Simulation summary

* Al2InSc3N6 (P-3m1), in the unit cell of Sc3GaAl2N6: rSCAN calculated smallest direct gap 2.418 eV
* HfNH (F-43m): AM05 calculated smallest direct gap 2.087 eV
* ordered Sc0.5In0.25Al0.25N (R-3m): DFT (LDA) calculated smallest direct gap 1.993 eV
* SnZrC2 (P3m1): DFT-PBEsol calculated smallest direct gap 1.471 eV
* ferroelectric NbLiO3 (R3c), strained +1.2% in shear between [0001] and [1-100]: DFT-PBEsol calculated smallest direct gap 3.483 eV; vs experimental value: unstrained NbLiO3 (R3c): smallest direct gap = 3.9 eV (single crystal, 298 K, direct transition)
* PtHfSe3Te (P3m1), (0001) biaxial strain, ε = +1.5%: HSEsol calculated smallest direct gap 1.051 eV
* Cd2BaO3 (P-3m1): N12-SX calculated smallest direct gap 2.326 eV
* Ag2HPS4 (P1): DFT-HSE06 calculated smallest direct gap 2.905 eV
* vacancy-ordered double perovskite Rb2TeBr6 (Fm-3m): DD-r²SCANH calculated smallest direct gap 3.795 eV
* MgB2GeO6 (R-3): DFT-HSE06 calculated smallest direct gap 6.752 eV
* AlGaInSb3 (Imm2): DFT-HSE06 calculated smallest direct gap 0.910 eV
* Zn3PbSSe3 (Cm): r²SCAN50+SOC calculated smallest direct gap 4.635 eV